Simulation summary

When WF₆ on a graphite(0001) slab (molecular adsorption, coverage 0.77 nm⁻²) is calculated with r2SCAN+rVV10, the smallest interatomic distance between non-bonded adsorbate W and surface C atoms is 4.00 Å and the largest change in W–F bond distance upon adsorption is 0.015 Å.